First-principles data

formula & space group & method & mean Mn–neighbor distance (8 nearest neighbors) [angstrom] \\
\hline
Mn$_{6}$Fe$_{2}$Co & #71 & PBEsol & 2.394 \\